- monoclinic calcium gold silicide Ca4Au5Si3 (Cm), Sb substitutional on Si (site 3 of 3), 1 in 9: OFR2 average DOS within approximately ±0.4 eV of the Fermi level 0.330 states/eV per atom
- monoclinic Y2O3(001) slab, 14.0 Å film: HSE EA 1.3 eV [experimental value: Y2O3 (Ia-3): electron affinity = 1.84 eV]
- AgNCO (P21/m), As substituting for O, 1 in 8: r²SCAN+D4 total spin moment per cell 1 μ_B, highest spin moment of any atom 0.119 μ_B
- cubic intermetallic WAu(110) slab (Pm-3m), 13.6 Å film: optB88-vdW (remark: doubtful: it includes the strain energy of another functional's geometry) surface energy per unit area 0.3 J m-2
- rhombohedral strontium titanium oxide SrTiO3 (R3m): DD-r²SCANH calculated bandgap 4.0 eV [experimental value: SrTiO3 (perovskite): band gap = 3.2 eV (n-type anode, band-gap light photon energy)]
- ScMn6Ge6 (P6/mmm), As substituting for Ge (site 3 of 3), 1 in 18: HSE03 average DOS within approximately ±0.4 eV of the Fermi level 0.463 states/eV per atom, spin polarisation of the electronic states near the Fermi level -35.28 %, total spin moment per cell 52.74 μ_B, highest spin moment of any atom 3.347 μ_B
- tetragonal intermetallic ScZrZn2 (P4/mmm), neutral Zn antisite on the Zr site, 32-atom cell: GGA-PBEsol average DOS within approximately ±0.4 eV of the Fermi level 0.784 states/eV per atom
- triclinic scandium gold oxide Sc3AuO6(100) slab (P-1), 9.6 Å film: MS-B86bl calculated direct gap Eg,dir 2.522 eV